compound & space group & theory & result \\
\hline
ordered HfGa1.5Al0.5 & Cmmm, orthorhombic & r²SCAN & hafnium electric field gradient (V_zz) 7.57 ×10²¹ V/m²; EFG asymmetry parameter η at the Hf site 0.30; absolute value of the nuclear quadrupole coupling constant of hafnium 617 MHz; highest ν_NQR(Hf) 131 MHz; aluminum electric field gradient (V_zz) 3.78 ×10²¹ V/m²; EFG asymmetry parameter η at the Al site 0.43 \\
YAg5Se4 & Immm, orthorhombic & r²SCAN & yttrium electric field gradient (V_zz) 1.63 ×10²¹ V/m²; EFG asymmetry parameter η at the Y site 0.24 \\
Mg4MnNb3N8 & R-3m, rhombohedral & r²SCAN & manganese electric field gradient (V_zz) 1.22 ×10²¹ V/m²; EFG asymmetry parameter η at the Mn site 0.00; absolute value of the nuclear quadrupole coupling constant of manganese 9.74 MHz; highest ν_NQR(Mn) 2.92 MHz; niobium electric field gradient (V_zz) 2.81 ×10²¹ V/m²; EFG asymmetry parameter η at the Nb site 0.52 \\
C13H9CdNO4 & C2/c, monoclinic & r2SCAN+rVV10 & nitrogen electric field gradient (V_zz) -6.84 ×10²¹ V/m²; EFG asymmetry parameter η at the N site 0.17; absolute value of the nuclear quadrupole coupling constant of nitrogen 3.38 MHz; highest ν_NQR(N) 2.68 MHz; cadmium electric field gradient (V_zz) 9.62 ×10²¹ V/m²; EFG asymmetry parameter η at the Cd site 0.74 \\
Cs2KZnF6 & Fm-3m, cubic & r²SCAN & cesium electric field gradient (V_zz) 0.00 ×10²¹ V/m²; potassium electric field gradient (V_zz) 0.00 ×10²¹ V/m²; zinc electric field gradient (V_zz) 0.00 ×10²¹ V/m²; fluorine electric field gradient (V_zz) 12.3 ×10²¹ V/m²; EFG asymmetry parameter η at the F site 0.00 \\
MnP3O9 & P-1 & r2SCAN+U & manganese electric field gradient (V_zz) -3.91 ×10²¹ V/m²; EFG asymmetry parameter η at the Mn site 0.70; absolute value of the nuclear quadrupole coupling constant of manganese 31.2 MHz; highest ν_NQR(Mn) 8.68 MHz \\
Ti2Ni5Rh & Pbam, orthorhombic & r²SCAN & titanium electric field gradient (V_zz) 0.28 ×10²¹ V/m²; EFG asymmetry parameter η at the Ti site 0.18; absolute value of the nuclear quadrupole coupling constant of titanium 1.66 MHz; highest ν_NQR(Ti) 0.354 MHz; rhodium electric field gradient (V_zz) -8.54 ×10²¹ V/m²; EFG asymmetry parameter η at the Rh site 0.12 \\
Cs2TaCl4F2 & C2/m & r2SCAN+rVV10 & cesium electric field gradient (V_zz) -2.30 ×10²¹ V/m²; EFG asymmetry parameter η at the Cs site 0.24; absolute value of the nuclear quadrupole coupling constant of cesium 0.191 MHz; highest ν_NQR(Cs) 0.041 MHz; tantalum electric field gradient (V_zz) -16.0 ×10²¹ V/m²; EFG asymmetry parameter η at the Ta site 0.05 \\
TiMn5Al4 & P4/mmm & r²SCAN & titanium electric field gradient (V_zz) 1.84 ×10²¹ V/m²; EFG asymmetry parameter η at the Ti site 0.00; absolute value of the nuclear quadrupole coupling constant of titanium 11.0 MHz; highest ν_NQR(Ti) 2.36 MHz \\
KFePdF6 & P312, trigonal & r2SCAN+U & fluorine electric field gradient (V_zz) -7.05 ×10²¹ V/m²; EFG asymmetry parameter η at the F site 0.92 \\
AgAu5In2 & Pbam & r²SCAN & silver electric field gradient (V_zz) -3.70 ×10²¹ V/m²; EFG asymmetry parameter η at the Ag site 0.70 \\
CuInGaO4 & R3m, rhombohedral & r2SCAN+U & copper electric field gradient (V_zz) 28.9 ×10²¹ V/m²; EFG asymmetry parameter η at the Cu site 0.00; absolute value of the nuclear quadrupole coupling constant of copper 154 MHz; highest ν_NQR(Cu) 76.9 MHz; indium electric field gradient (V_zz) 10.5 ×10²¹ V/m²; EFG asymmetry parameter η at the In site 0.00 \\